According to SevenNet-l3i5 (machine-learned potential), Li4Mg2AuGa (space group R3m) has a polycrystalline shear modulus in the Voigt-Reuss-Hill approximation of 11.00 GPa, a Young's modulus (Voigt–Reuss–Hill average) of 30.14 GPa, an elastic stiffness constant C11 of 62.95 GPa, an elastic stiffness constant C12 of 30.48 GPa, an elastic stiffness constant C13 of 25.68 GPa and an elastic stiffness constant C33 of 59.05 GPa.
At the SevenNet-l3i5 (machine-learned potential) level, the (10-10) surface of SnSi5C6 (space group P31m) (9.5 Å film) shows a surface energy per unit area of 2.4 J/m2.
At the PBEsol level, the P_Ta^0 defect in ordered Ta0.25Nb0.75P (space group C2) (32-atom cell, from the pure elements) shows an E_f of 4.3 eV.
According to PBEsol, Ir2PtNiSi4 (space group Pm) has a mean density of states in a window of roughly ±0.4 eV centred on EF of 0.249 states/eV per atom.